DFT results

At the r²SCAN level, NaVN₂ (sodium vanadium nitride) in R3̄m, No. 166 shows a density of 4.16 g/cm³ and a cohesive energy of 4.57 eV/atom. At the GGA-PBE level, Sc3Ir2Ga3 in P-6m2 shows an energy of formation of -0.80 eV/atom.